Relaxed structures from a DFT study of interstitial H near the interface of Al2O3 on Ge(001)

They can include metastable forms and reference structures, such as a clean host or a free molecule. Learned potentials proposed many of the starting structures, and made any amorphous part.

A periodic cell (Al104Ge192H9O180, charge +1), relaxed in HSE06:
485
Lattice="11.3521 11.3521 0 -11.3521 11.3521 0 0.9681 0.4424 29.8057" pbc="T T T"
O -2.825 8.746 0.074
O 8.534 8.745 0.081
Ge -6.346 10.557 0.42
Ge 5.014 10.558 0.419
Ge -9.288 13.307 0.518
Ge 2.059 13.321 0.507
Ge -6.961 15.582 0.469
Ge 4.388 15.59 0.473
Ge -0.755 4.874 0.729
Ge -3.887 12.778 0.666
Ge 7.47 12.778 0.669
Ge -0.756 16.232 0.724
Ge 1.07 6.556 0.796
Ge -3.893 7.455 0.803
Ge -1.481 9.715 0.849
Ge 1.076 17.906 0.799
Ge -3.88 18.803 0.812
Ge -1.471 21.061 0.857
Ge 0.308 3.038 1.924
Ge 3.079 5.758 1.932
Ge -8.012 11.646 1.891
Ge 3.351 11.68 1.869
Ge -5.38 14.293 1.912
Ge 5.974 14.293 1.911
Ge 0.308 14.402 1.92
Ge 3.076 17.106 1.947
Ge -5.52 8.801 1.975
Ge 5.845 8.804 1.978
Ge -2.522 5.847 2.071
Ge 0.244 8.492 2.053
Ge -2.502 17.207 2.091
Ge 0.25 19.835 2.066
Ge -2.576 11.43 2.169
Ge 8.783 11.428 2.17
Ge -9.594 10.12 3.222
Ge 1.738 10.178 3.166
Ge -6.884 7.262 3.326
Ge 4.467 7.261 3.316
Ge -1.061 1.555 3.382
Ge 1.781 4.319 3.448
Ge -4.019 4.413 3.362
Ge -1.072 12.923 3.37
Ge -4.018 15.769 3.355
Ge -4.021 10.022 3.524
Ge 7.343 10.019 3.532
Ge -6.722 12.947 3.482
Ge 4.631 12.954 3.488
Ge 1.763 15.677 3.46
Ge -1.196 7.251 3.581
Ge -1.163 18.59 3.61
Ge 3.103 8.775 4.684
Ge -2.552 2.977 4.773
Ge 0.263 5.719 4.812
Ge -5.418 5.86 4.778
Ge 5.947 5.876 4.778
Ge -8.266 8.685 4.768
Ge -10.989 11.483 4.779
Ge 0.359 11.51 4.771
Ge -2.552 14.342 4.774
Ge -5.374 11.494 4.908
Ge 5.987 11.496 4.905
Ge -8.197 14.291 4.901
Ge 3.165 14.313 4.899
Ge 0.317 17.112 4.868
Ge -2.595 8.664 4.963
Ge -2.575 20.014 4.963
Ge 1.458 7.486 5.994
Ge -6.83 10.058 6.24
Ge -1.126 10.142 6.234
Ge 4.52 10.073 6.247
Ge -6.722 15.719 6.224
Ge -1.132 15.72 6.248
Ge 1.702 18.6 6.24
Ge -1.15 4.362 6.263
Ge -4.013 7.212 6.298
Ge -9.612 12.864 6.287
Ge -3.918 12.914 6.26
Ge 1.736 12.89 6.279
Ge 7.422 12.924 6.273
Ge 4.564 15.785 6.255
Ge -3.99 18.561 6.303
Ge -1.095 21.459 6.256
H 2.578 6.686 6.937
Ge 0.279 2.943 7.665
Ge -2.557 5.791 7.678
Ge -5.417 8.661 7.688
Ge 0.219 8.712 7.706
Ge 5.946 8.66 7.674
Ge -8.204 11.452 7.705
Ge -2.518 11.523 7.705
Ge 3.145 11.478 7.696
Ge 8.842 11.51 7.695
Ge -5.337 14.313 7.694
Ge 0.285 14.318 7.675
Ge 5.981 14.35 7.672
Ge -2.534 17.139 7.682
Ge 3.136 17.19 7.67
Ge 0.28 20.002 7.677
Ge 3.374 5.592 7.915
Ge -1.114 1.564 9.132
Ge -3.945 4.379 9.107
Ge -1.155 7.215 9.113
Ge -3.964 10.074 9.093
Ge 1.72 10.068 9.088
Ge 7.388 10.079 9.094
Ge -6.78 12.888 9.109
Ge -1.101 12.92 9.128
Ge 4.57 12.911 9.105
Ge -3.92 15.726 9.11
Ge 1.71 15.756 9.087
Ge -1.137 18.576 9.114
Ge 4.534 18.598 9.104
Ge 1.703 21.406 9.092
Ge 1.67 4.338 9.151
Ge 4.61 7.269 9.179
Ge -2.569 8.648 10.541
Ge 3.09 8.642 10.524
Ge 8.787 8.647 10.536
Ge 0.327 11.493 10.511
Ge 6.01 11.518 10.548
Ge 11.677 11.493 10.508
Ge 3.098 14.296 10.515
Ge 8.806 14.319 10.547
Ge -5.314 17.16 10.518
Ge 0.307 17.169 10.545
Ge 5.987 17.18 10.472
Ge 3.097 19.994 10.513
Ge 0.297 5.829 10.56
Ge -5.336 11.507 10.559
Ge -8.239 14.259 10.551
Ge -2.531 14.313 10.556
Ge 4.574 4.386 11.841
Ge 4.567 15.746 11.826
Ge -6.839 10.075 11.882
Ge -1.122 10.113 11.886
Ge 4.516 10.084 11.88
Ge 10.227 10.115 11.886
Ge 1.691 1.505 12.028
Ge -1.096 4.348 11.957
Ge -4.002 7.213 11.964
Ge 7.379 7.22 11.992
Ge 1.699 7.268 12.001
Ge -3.907 12.907 12.028
Ge 1.699 12.878 12.007
Ge 7.439 12.911 12.025
Ge -1.081 15.702 11.957
Ge 1.698 18.621 11.988
Ge -2.515 5.783 13.333
Ge 3.184 5.768 13.273
Ge -5.488 8.661 13.316
Ge 5.864 8.664 13.317
Ge -5.404 14.391 13.33
Ge 5.94 14.4 13.319
Ge -2.494 17.13 13.348
Ge 3.181 17.124 13.266
Ge 0.266 8.777 13.369
Ge -8.205 11.418 13.416
Ge 3.143 11.431 13.405
Ge -2.395 11.506 13.432
Ge 8.953 11.508 13.428
Ge 0.269 20.127 13.363
Ge 0.211 2.874 13.469
Ge 0.216 14.223 13.468
Ge -4.003 10.093 14.605
Ge 7.347 10.096 14.607
Ge 1.803 4.313 14.657
Ge -1.168 7.318 14.697
Ge -6.7 12.844 14.734
Ge 4.651 12.851 14.727
Ge 1.806 15.667 14.654
Ge -1.157 18.674 14.705
Ge 4.479 7.201 14.769
Ge -3.878 15.676 14.789
Ge 7.467 15.676 14.784
Ge 4.478 18.551 14.766
Ge 1.647 10.153 14.927
Ge 1.644 21.497 14.932
Ge -1.223 12.986 15.15
Ge 10.126 12.985 15.15
Ge 0.416 5.896 15.839
Ge 0.423 17.247 15.843
Ge -5.081 6.054 16.003
Ge 6.274 6.055 16.004
Ge -2.808 8.583 16.046
Ge 8.546 8.585 16.046
Ge -4.904 11.841 15.99
Ge 6.443 11.845 15.988
Ge -8.246 14.139 16.119
Ge 3.106 14.142 16.117
Ge 2.779 8.354 16.167
Ge 2.782 19.704 16.169
Ge -3.433 13.826 16.398
Ge 7.918 13.826 16.397
Ge 0.575 0.441 16.576
Ge 0.576 11.795 16.576
O -3.893 7.246 16.677
O 7.46 7.249 16.676
O 1.504 7.061 16.826
O 1.512 18.409 16.831
H -0.307 5.212 17.014
H -0.303 16.562 17.017
O 1.768 1.908 17.093
O 1.768 13.26 17.093
O -2.256 9.498 17.39
O 9.094 9.502 17.39
H -5.422 11.482 17.369
H 5.922 11.487 17.367
O -4.968 14.491 17.379
O 6.384 14.489 17.379
O -7.757 9.117 17.469
O 3.592 9.116 17.469
O 3.586 3.541 17.651
O 5.791 5.843 17.726
O 3.586 14.892 17.651
O 5.791 17.193 17.725
O 0.356 10.993 18.08
O -2.646 13.673 18.06
O 8.705 13.673 18.059
O 0.354 22.347 18.082
O -4.872 9.149 18.209
O 6.477 9.15 18.208
Al -6.1 15.572 18.406
Al 5.251 15.571 18.406
Al 1.838 3.147 18.581
Al 0.989 6.75 18.594
Al -4.752 7.347 18.556
Al 6.6 7.35 18.556
Al 1.839 14.498 18.581
Al 0.991 18.102 18.596
Al -6.565 9.171 18.695
Al 4.785 9.172 18.695
O 1.689 5.084 18.804
O 1.688 16.434 18.807
O 0.056 3.057 18.982
Al -2.998 9.361 18.999
Al 8.355 9.362 19
Al -4.304 13.75 18.985
Al 7.048 13.749 18.985
O 0.056 14.408 18.982
O 1.26 8.321 19.18
O -5.559 12.599 19.202
O 5.793 12.598 19.203
O 1.26 19.674 19.181
O -0.602 6.197 19.33
O -0.601 17.55 19.331
O -3.21 7.567 19.392
Al 0.343 9.774 19.382
O -3.21 18.921 19.392
Al 0.343 21.128 19.382
Al -1.486 13.569 19.543
Al 9.865 13.569 19.543
O -6.293 7.672 19.577
O 5.059 7.672 19.577
O -4.76 15.284 19.735
O 6.592 15.283 19.735
O 4.363 4.774 19.829
O -1.287 9.153 19.837
O 4.362 16.125 19.829
O -1.287 20.506 19.837
O -6.895 10.388 19.928
O 4.456 10.388 19.928
Al -0.157 4.572 20.034
Al -0.156 15.923 20.033
O -3.639 10.645 20.055
O 7.713 10.645 20.056
O 2.491 3.007 20.227
Al -5.322 11.277 20.219
Al 6.029 11.276 20.219
O 2.491 14.358 20.228
Al 2.706 4.92 20.331
Al -1.565 7.426 20.331
O -3.242 13.231 20.347
O 8.11 13.23 20.347
Al 2.706 16.271 20.333
Al -1.565 18.779 20.331
O -1.086 12.045 20.555
O 10.266 12.045 20.556
O -1.59 3.731 20.678
O 1.359 10.689 20.692
O -1.59 15.084 20.678
O 1.36 22.042 20.693
O 2.949 6.57 21.081
Al -8.254 10.47 21.088
Al 3.097 10.47 21.089
Al -5.735 15.772 21.14
Al 5.616 15.771 21.14
O 2.948 17.921 21.081
O 1.059 4.958 21.275
Al 4.522 7.488 21.265
O 1.059 16.309 21.277
Al 4.522 18.84 21.265
Al -2.802 11.658 21.35
Al 8.55 11.658 21.351
Al -2.951 14.465 21.605
Al 8.4 14.464 21.605
O 5.649 6.119 21.697
O -0.192 7.362 21.716
Al 0.271 11.786 21.651
Al 11.623 11.786 21.651
O 5.649 17.471 21.697
O -0.192 18.714 21.718
O -2.581 6.969 21.818
O -2.581 18.323 21.818
Al 2.724 2.384 21.873
Al 1.39 6.602 21.923
Al 2.724 13.735 21.874
Al 1.39 17.953 21.924
O -7.839 8.984 22.002
O 3.513 8.983 22.003
O -5.093 11.508 21.992
O 6.257 11.507 21.992
O -7.903 11.998 22.012
O 3.448 11.998 22.014
O -5.111 8.501 22.112
O 6.24 8.502 22.114
O -6.79 14.644 22.061
O 4.561 14.644 22.062
O 0.97 1.886 22.322
Al -4.283 6.97 22.282
Al 7.068 6.97 22.283
O 0.969 13.238 22.323
O -4.095 15.561 22.332
O 7.256 15.56 22.332
O -2.54 13.019 22.57
O 8.812 13.019 22.57
O -2.854 10.333 22.674
O 8.497 10.333 22.676
Al -1.318 7.093 23.054
Al -4.594 9.861 23.103
Al 6.758 9.862 23.105
Al -6.449 11.942 23.06
Al 4.902 11.941 23.06
Al -1.319 18.446 23.054
O -0.079 10.88 23.151
O 11.272 10.88 23.152
O 2.576 3.24 23.497
O 2.575 14.591 23.498
O 1.704 6.69 23.584
O 1.703 18.043 23.584
Al -7.498 9.059 23.757
Al 3.854 9.058 23.758
Al -7.056 14.8 23.808
Al 4.296 14.8 23.808
O -6.242 10.369 23.867
O 5.11 10.369 23.869
Al 0.897 2.684 24.045
O -3.965 6.429 23.95
Al -1.592 10.241 23.962
Al 9.759 10.241 23.963
Al 0.896 14.036 24.046
O -3.966 17.782 23.951
Al -4.246 15.928 24.092
Al 7.106 15.927 24.093
O -0.976 5.778 24.232
O -1.348 8.449 24.171
O -0.977 17.131 24.232
O -1.351 19.801 24.173
O -6.527 13.17 24.309
Al -2.487 13.18 24.282
O 4.826 13.169 24.309
Al 8.866 13.179 24.282
O -1.058 2.886 24.422
O 4.427 7.588 24.389
O -1.058 14.238 24.422
O 4.427 18.94 24.386
O -6.052 16.114 24.523
O 5.3 16.113 24.523
O -8.765 10.013 24.634
O 2.588 10.012 24.635
Al 1.046 10.904 24.555
O -3.982 14.105 24.555
O 7.371 14.104 24.556
Al 1.045 22.255 24.555
Al 0.768 5.915 24.723
Al 0.767 17.268 24.723
O -4.22 9.108 24.83
O 7.131 9.109 24.832
O 1.314 1.224 25.047
O -2.323 11.557 24.984
O 9.029 11.558 24.986
O 1.314 12.577 25.047
O 0.868 4.231 25.177
O 0.866 15.583 25.177
Al -1.422 4.387 25.385
Al 4.897 6.33 25.433
Al -3.719 7.458 25.366
Al 7.633 7.459 25.367
Al -1.422 15.739 25.384
Al 4.896 17.683 25.431
O -0.136 10.057 25.576
O -0.137 21.409 25.578
O -3.2 4.697 25.662
O -3.2 16.049 25.662
Al -0.638 8.248 25.928
Al -0.64 19.6 25.93
Al -6.181 12.811 26.05
O 0.666 6.977 26.135
Al 5.172 12.812 26.05
O 0.664 18.33 26.136
O -4.776 11.722 26.168
O 6.577 11.722 26.17
Al -4.94 9.968 26.256
Al 6.413 9.969 26.259
Al -4.051 14.575 26.308
Al 7.302 14.575 26.309
O -2.314 7.629 26.398
Al -8.111 10.144 26.356
Al 3.242 10.144 26.356
O -2.315 18.981 26.401
O -5.02 6.876 26.465
O 6.333 6.878 26.468
O -7.638 11.929 26.459
O 3.715 11.93 26.459
O 2.752 3.09 26.667
O 3.764 5.87 26.717
Al -2.959 11.664 26.712
Al 8.394 11.664 26.714
Al -9.241 12.786 26.744
Al 2.112 12.787 26.745
O 2.751 14.444 26.666
O 3.762 17.225 26.715
O -5.688 14.313 26.814
O 5.665 14.313 26.814
O -2.839 13.483 26.884
O 8.514 13.484 26.888
Al 0.903 3.831 26.951
O -0.907 4.047 27.042
O 2.758 8.505 26.96
O -6.479 9.603 26.953
O 4.874 9.604 26.957
Al 0.901 15.183 26.951
O -0.909 15.398 27.042
O 2.755 19.859 26.961
O -9.667 10.968 27.216
O 1.686 10.967 27.215
Al 2.142 6.833 27.259
O -3.446 9.956 27.312
O 7.906 9.956 27.315
Al 2.14 18.187 27.26
Al -0.096 10.565 27.419
Al -0.096 21.916 27.422
O 0.575 2.159 27.477
O 0.573 13.511 27.477
Al 3.442 4.349 27.611
O -0.655 8.902 27.642
O -1.378 11.732 27.57
O 9.976 11.732 27.572
Al 3.44 15.705 27.609
O -0.656 20.253 27.644
Al -1.221 13.617 27.747
Al 10.132 13.617 27.749
O 1.765 5.087 27.861
Al -2.383 8.659 27.918
Al 8.969 8.659 27.922
O 1.762 16.441 27.86
Al -4.97 6.826 28.269
Al 6.383 6.827 28.273
Al 3.878 8.619 28.422
Al 3.878 19.97 28.423
O -3.363 7.469 28.89
H -5.809 10.51 28.87
H 5.551 10.502 28.872
O -5.115 16.55 28.882
O 6.238 16.551 28.885
O -3.361 18.82 28.898
O 2.539 7.326 28.965
Al -9.225 11.036 28.979
Al 2.127 11.038 28.978
O -8.771 12.711 29.005
O 2.581 12.713 29
O 2.543 18.677 28.965
O -6.112 7.792 29.063
O 5.237 7.789 29.067
H -0.367 5.022 29.164
H -0.378 16.382 29.163
O 0.413 10.781 29.288
O 0.415 22.13 29.291
O 3.951 3.767 29.367
O -8.059 9.924 29.446
O 3.291 9.924 29.446
O -1.772 13.945 29.407
O 9.586 13.945 29.41
O 3.95 15.127 29.361
O -4.067 12.105 29.692
O 7.297 12.099 29.691

A periodic cell (Al104Ge192H9O180, net moment 1 μB), relaxed in HSE06:
485
Lattice="11.3521 11.3521 0 -11.3521 11.3521 0 0.9681 0.4424 29.8057" pbc="T T T"
O -2.833 8.744 0.066
O 8.532 8.743 0.077
Ge -6.352 10.565 0.429
Ge 5.012 10.57 0.421
Ge -9.298 13.313 0.522
Ge 2.062 13.334 0.497
Ge -6.97 15.59 0.476
Ge 4.387 15.595 0.47
Ge -0.765 4.881 0.742
Ge -3.895 12.783 0.67
Ge 7.468 12.781 0.67
Ge -0.764 16.236 0.739
Ge 1.065 6.561 0.804
Ge -3.909 7.454 0.797
Ge 7.465 7.456 0.816
Ge -1.486 9.711 0.847
Ge 1.07 17.909 0.803
Ge -1.475 21.063 0.86
Ge 0.307 3.049 1.935
Ge 3.072 5.762 1.944
Ge -8.018 11.657 1.898
Ge 3.342 11.697 1.855
Ge -5.387 14.298 1.918
Ge 5.969 14.293 1.912
Ge 0.304 14.398 1.92
Ge 3.073 17.108 1.948
Ge -5.522 8.808 1.979
Ge 5.835 8.808 1.98
Ge -2.546 5.854 2.064
Ge 0.236 8.495 2.059
Ge -2.513 17.209 2.101
Ge 0.245 19.838 2.072
Ge -2.58 11.431 2.167
Ge 8.78 11.431 2.174
Ge -9.598 10.124 3.228
Ge 1.74 10.19 3.152
Ge -6.886 7.265 3.328
Ge 4.455 7.273 3.328
Ge -1.062 1.559 3.387
Ge -4.022 4.411 3.362
Ge -1.077 12.924 3.373
Ge -4.031 15.775 3.369
Ge 1.768 4.334 3.466
Ge -4.025 10.028 3.529
Ge 7.339 10.021 3.533
Ge -6.731 12.957 3.493
Ge 4.625 12.953 3.485
Ge 1.76 15.675 3.46
Ge -1.217 7.251 3.567
Ge -1.169 18.593 3.615
Ge 3.07 8.787 4.674
Ge -2.545 2.987 4.78
Ge 0.253 5.765 4.803
Ge -5.419 5.861 4.779
Ge 5.924 5.872 4.795
Ge -8.268 8.688 4.772
Ge -10.99 11.488 4.787
Ge 0.354 11.505 4.768
Ge -2.56 14.34 4.777
Ge -5.375 11.501 4.911
Ge 5.98 11.496 4.908
Ge -8.196 14.31 4.915
Ge 3.162 14.311 4.901
Ge 0.313 17.11 4.87
Ge -2.594 8.671 4.962
Ge -2.584 20.014 4.97
Ge 1.465 7.512 5.97
Ge -6.83 10.062 6.243
Ge -1.131 10.149 6.24
Ge 4.51 10.063 6.237
Ge -1.138 15.718 6.25
Ge 1.699 18.6 6.242
Ge -1.13 4.377 6.257
Ge -4.009 7.214 6.297
Ge -9.612 12.872 6.291
Ge -3.92 12.914 6.271
Ge 1.732 12.885 6.277
Ge 7.423 12.925 6.27
Ge -6.727 15.718 6.266
Ge 4.563 15.784 6.255
Ge -4.002 18.561 6.306
Ge -1.099 21.46 6.258
H 2.49 6.595 6.959
Ge 0.289 2.955 7.676
Ge -2.55 5.792 7.676
Ge 5.926 8.648 7.681
Ge -5.416 8.661 7.688
Ge 0.219 8.713 7.667
Ge -8.204 11.456 7.708
Ge -2.523 11.521 7.699
Ge 3.142 11.469 7.694
Ge 8.837 11.508 7.7
Ge -5.337 14.31 7.69
Ge 0.281 14.313 7.674
Ge 5.981 14.348 7.672
Ge -2.542 17.137 7.684
Ge 3.134 17.188 7.671
Ge 0.277 20.001 7.679
Ge 3.374 5.563 7.951
Ge -1.11 1.564 9.129
Ge -3.941 4.379 9.103
Ge -1.135 7.217 9.099
Ge -3.96 10.071 9.095
Ge 1.714 10.05 9.076
Ge 7.379 10.069 9.09
Ge -6.779 12.891 9.115
Ge -1.105 12.914 9.127
Ge 4.568 12.904 9.1
Ge -3.928 15.722 9.113
Ge 1.707 15.752 9.085
Ge -1.142 18.574 9.115
Ge 4.534 18.597 9.103
Ge 1.703 21.406 9.092
Ge 1.705 4.309 9.178
Ge 4.61 7.233 9.184
Ge 0.309 5.815 10.549
Ge -2.558 8.64 10.532
Ge 3.097 8.63 10.51
Ge 8.781 8.642 10.539
Ge 0.333 11.485 10.501
Ge 6.007 11.512 10.546
Ge 11.677 11.491 10.514
Ge 3.099 14.293 10.512
Ge 8.808 14.317 10.545
Ge -5.308 17.161 10.529
Ge 0.304 17.166 10.544
Ge 5.99 17.178 10.469
Ge 3.096 19.991 10.513
Ge -5.337 11.503 10.558
Ge -8.245 14.231 10.578
Ge -2.532 14.311 10.554
Ge 4.575 4.378 11.839
Ge 4.569 15.743 11.823
Ge -6.838 10.07 11.884
Ge -1.118 10.11 11.881
Ge 4.514 10.073 11.875
Ge 10.225 10.11 11.884
Ge -1.089 4.345 11.953
Ge -3.995 7.21 11.958
Ge 7.389 7.207 12.004
Ge 1.701 7.263 11.992
Ge -3.907 12.904 12.027
Ge 1.7 12.87 12
Ge 7.439 12.907 12.021
Ge -1.081 15.697 11.959
Ge 1.697 18.617 11.986
Ge -9.656 12.832 12.052
Ge -2.513 5.776 13.331
Ge 3.184 5.763 13.269
Ge -5.482 8.655 13.312
Ge 5.869 8.658 13.314
Ge -5.404 14.387 13.333
Ge 5.941 14.396 13.317
Ge 3.182 17.12 13.263
Ge 0.269 8.772 13.364
Ge -8.204 11.396 13.433
Ge 3.146 11.425 13.4
Ge -2.393 11.501 13.426
Ge 8.952 11.505 13.427
Ge -2.484 17.126 13.359
Ge 0.268 20.122 13.364
Ge 0.21 2.866 13.471
Ge 0.22 14.216 13.464
Ge -4.001 10.09 14.603
Ge 7.347 10.092 14.606
Ge 1.802 4.309 14.655
Ge -1.167 7.314 14.693
Ge -6.7 12.838 14.737
Ge 4.652 12.846 14.725
Ge 1.809 15.661 14.652
Ge -1.15 18.669 14.714
Ge 4.48 7.196 14.765
Ge -3.875 15.672 14.792
Ge 7.469 15.671 14.784
Ge 4.48 18.547 14.763
Ge 1.65 10.148 14.924
Ge 1.643 21.483 14.941
Ge -1.22 12.979 15.146
Ge 10.124 12.98 15.151
Ge 0.417 5.893 15.836
Ge 0.428 17.239 15.846
Ge -5.081 6.05 16.001
Ge 6.274 6.052 16.002
Ge -2.806 8.579 16.043
Ge 8.549 8.582 16.046
Ge -4.902 11.839 15.989
Ge 6.444 11.842 15.987
Ge -8.247 14.136 16.118
Ge 3.108 14.137 16.116
Ge 2.784 8.352 16.164
Ge 2.785 19.694 16.172
Ge -3.428 13.821 16.395
Ge 7.924 13.82 16.394
Ge 0.574 0.436 16.576
Ge 0.578 11.788 16.573
O -3.895 7.245 16.679
O 7.458 7.249 16.68
O 1.504 7.061 16.826
O 1.521 18.396 16.839
H -0.307 5.215 17.015
H -0.299 16.551 17.018
O 1.768 1.904 17.097
O 1.771 13.255 17.095
O -2.255 9.492 17.39
O 9.095 9.499 17.393
H -5.411 11.472 17.369
H 5.918 11.479 17.361
O -4.968 14.487 17.383
O 6.385 14.487 17.382
O -7.754 9.109 17.474
O 3.592 9.112 17.473
O 3.585 3.538 17.652
O 5.791 5.84 17.726
O 3.587 14.889 17.652
O 5.79 17.19 17.726
O 0.357 10.989 18.08
O -2.644 13.672 18.061
O 8.707 13.671 18.062
O 0.354 22.345 18.087
O -4.87 9.148 18.213
O 6.479 9.15 18.213
Al -6.1 15.569 18.404
Al 5.253 15.568 18.405
Al 1.841 3.143 18.579
Al 0.988 6.748 18.589
Al -4.749 7.344 18.551
Al 6.602 7.347 18.552
Al 1.843 14.492 18.58
Al 0.992 18.098 18.598
Al -6.562 9.168 18.697
Al 4.786 9.169 18.695
O 1.688 5.082 18.806
O 1.686 16.429 18.812
O 0.058 3.054 18.984
Al -2.999 9.359 18.997
Al 8.353 9.361 19
Al -4.303 13.75 18.985
Al 7.05 13.749 18.985
O 0.059 14.403 18.984
O 1.258 8.316 19.185
O -5.561 12.604 19.212
O 5.792 12.602 19.21
O 1.258 19.67 19.185
O -0.603 6.195 19.329
O -0.601 17.547 19.333
O -3.209 7.564 19.392
Al 0.344 9.772 19.38
O -3.209 18.919 19.392
Al 0.343 21.125 19.383
Al -1.485 13.567 19.542
Al 9.866 13.568 19.542
O -6.289 7.669 19.578
O 5.061 7.67 19.578
O -4.756 15.286 19.736
O 6.595 15.284 19.736
O 4.364 4.771 19.829
O -1.288 9.152 19.837
O 4.364 16.122 19.83
O -1.287 20.504 19.839
O -6.893 10.386 19.93
O 4.457 10.386 19.93
Al -0.154 4.57 20.032
Al -0.151 15.92 20.033
O -3.637 10.646 20.054
O 7.714 10.645 20.057
O 2.491 3.006 20.228
Al -5.321 11.277 20.22
Al 6.03 11.276 20.22
O 2.493 14.355 20.229
Al 2.707 4.919 20.331
Al -1.564 7.425 20.328
O -3.24 13.23 20.347
O 8.111 13.23 20.349
Al 2.708 16.267 20.335
Al -1.564 18.777 20.33
O -1.084 12.044 20.556
O 10.267 12.045 20.558
O -1.588 3.73 20.679
O 1.361 10.687 20.693
O -1.587 15.082 20.678
O 1.361 22.04 20.695
O 2.951 6.568 21.082
Al -8.253 10.469 21.088
Al 3.098 10.468 21.09
Al -5.734 15.771 21.139
Al 5.618 15.77 21.139
O 2.95 17.92 21.081
O 1.06 4.957 21.276
Al 4.523 7.487 21.265
O 1.06 16.307 21.28
Al 4.523 18.839 21.265
Al -2.8 11.658 21.35
Al 8.551 11.658 21.352
Al -2.95 14.465 21.604
Al 8.403 14.464 21.606
O 5.65 6.119 21.698
O -0.191 7.361 21.715
Al 0.273 11.785 21.651
Al 11.625 11.786 21.652
O 5.65 17.47 21.698
O -0.19 18.714 21.718
O -2.579 6.969 21.817
O -2.58 18.322 21.818
Al 2.726 2.384 21.874
Al 1.391 6.601 21.921
Al 2.726 13.734 21.875
Al 1.391 17.952 21.923
O -7.839 8.983 22.002
O 3.514 8.982 22.005
O -5.091 11.506 21.993
O 6.26 11.506 21.993
O -7.902 11.998 22.012
O 3.45 11.996 22.014
O -5.109 8.501 22.111
O 6.242 8.502 22.112
O -6.787 14.643 22.063
O 4.564 14.643 22.063
O 0.972 1.885 22.323
Al -4.282 6.969 22.28
Al 7.069 6.97 22.281
O 0.972 13.237 22.323
O -4.092 15.563 22.33
O 7.259 15.561 22.331
O -2.54 13.019 22.57
O 8.813 13.018 22.572
O -2.851 10.331 22.673
O 8.499 10.332 22.676
Al -1.317 7.094 23.052
Al -4.592 9.861 23.103
Al 6.759 9.861 23.105
Al -6.447 11.941 23.06
Al 4.905 11.94 23.06
Al -1.319 18.447 23.053
O -0.076 10.881 23.152
O 11.275 10.881 23.153
O 2.578 3.24 23.497
O 2.578 14.591 23.498
O 1.703 6.692 23.582
O 1.706 18.042 23.583
Al -7.499 9.06 23.757
Al 3.854 9.058 23.761
Al -7.054 14.8 23.809
Al 4.298 14.798 23.81
O -3.964 6.43 23.948
O -6.242 10.368 23.866
O 5.11 10.367 23.867
Al 0.899 2.685 24.046
Al -1.589 10.242 23.961
Al 9.761 10.242 23.963
Al 0.898 14.036 24.047
O -3.965 17.783 23.95
Al -4.246 15.93 24.09
Al 7.107 15.929 24.091
O -0.975 5.778 24.229
O -1.346 8.449 24.169
O -0.977 17.131 24.228
O -1.35 19.802 24.172
O -6.527 13.168 24.309
Al -2.488 13.181 24.283
O 4.828 13.167 24.31
Al 8.867 13.18 24.285
O -1.056 2.887 24.419
O 4.426 7.586 24.387
O -1.058 14.239 24.418
O 4.426 18.939 24.379
O -3.984 14.107 24.55
O -6.052 16.115 24.523
O 5.3 16.114 24.522
O -8.764 10.015 24.635
O 2.588 10.015 24.636
Al 1.047 10.908 24.559
O 7.371 14.107 24.552
Al 1.046 22.258 24.559
Al 0.768 5.918 24.722
Al 0.766 17.27 24.721
O -4.221 9.108 24.828
O 7.132 9.107 24.831
O 1.316 1.227 25.049
O -2.324 11.557 24.98
O 9.03 11.557 24.984
O 1.315 12.58 25.05
O 0.869 4.232 25.175
O 0.865 15.584 25.174
Al -1.421 4.388 25.382
Al 4.895 6.331 25.436
Al -3.719 7.458 25.365
Al 7.633 7.457 25.369
Al -1.423 15.74 25.38
Al 4.893 17.684 25.429
O -0.138 10.06 25.575
O -0.138 21.411 25.577
O -3.199 4.698 25.659
O -3.201 16.05 25.658
Al -0.64 8.251 25.928
Al -0.642 19.603 25.93
O 0.664 6.98 26.133
Al -6.18 12.811 26.051
Al 5.175 12.809 26.051
O 0.661 18.334 26.131
O -4.776 11.722 26.163
O 6.579 11.72 26.168
Al -4.94 9.968 26.256
Al 6.414 9.966 26.26
Al -4.05 14.576 26.303
Al 7.305 14.575 26.305
O -2.314 7.632 26.396
Al -8.112 10.147 26.359
Al 3.24 10.147 26.36
O -2.315 18.981 26.401
O -5.023 6.875 26.459
O 6.332 6.876 26.467
O -7.638 11.932 26.461
O 3.715 11.933 26.46
O 2.751 3.095 26.671
O 3.761 5.872 26.718
Al -2.959 11.663 26.708
Al 8.395 11.662 26.714
O 2.747 14.45 26.666
O 3.756 17.231 26.711
Al -9.24 12.79 26.752
Al 2.113 12.792 26.756
O -5.684 14.311 26.811
O 5.671 14.309 26.81
O -6.48 9.601 26.945
O 4.872 9.603 26.947
O -2.834 13.484 26.869
O 8.52 13.483 26.874
Al 0.896 15.186 26.949
Al 0.901 3.834 26.951
O -0.909 4.049 27.038
O 2.753 8.508 26.96
O -0.913 15.402 27.038
O 2.751 19.862 26.959
O -9.668 10.971 27.217
O 1.684 10.971 27.215
Al 2.138 6.837 27.263
O -3.445 9.957 27.307
O 7.908 9.953 27.312
Al 2.132 18.193 27.26
Al -0.097 10.567 27.422
Al -0.096 21.916 27.426
O 0.572 2.162 27.476
O 0.569 13.515 27.476
Al 3.435 4.355 27.62
O -0.654 8.903 27.64
O -1.38 11.733 27.568
O 9.976 11.732 27.571
Al 3.429 15.716 27.61
O -0.655 20.253 27.643
Al -1.225 13.619 27.747
Al 10.131 13.618 27.749
O 1.757 5.092 27.858
Al -2.383 8.663 27.922
Al 8.97 8.657 27.928
O 1.751 16.448 27.853
Al -4.975 6.825 28.265
Al 6.382 6.827 28.275
Al 3.873 8.619 28.425
Al 3.87 19.968 28.424
O -3.374 7.475 28.879
H -5.815 10.514 28.88
H 5.55 10.51 28.875
O -5.126 16.552 28.882
O 6.241 16.552 28.881
O -3.363 18.818 28.898
O 2.538 7.326 28.968
Al -9.227 11.039 28.983
Al 2.123 11.045 28.982
O -8.775 12.715 29.004
O 2.577 12.722 28.988
O 2.532 18.681 28.966
O -6.122 7.786 29.056
O 5.237 7.795 29.061
H -0.361 5.024 29.172
H -0.38 16.393 29.173
O 0.408 10.785 29.286
O 3.945 15.145 29.348
O 0.412 22.128 29.291
O 3.944 3.772 29.368
O -8.061 9.926 29.441
O 3.29 9.931 29.438
O -1.787 13.949 29.4
O 9.579 13.947 29.404
O -4.075 12.111 29.692
O 7.305 12.096 29.684
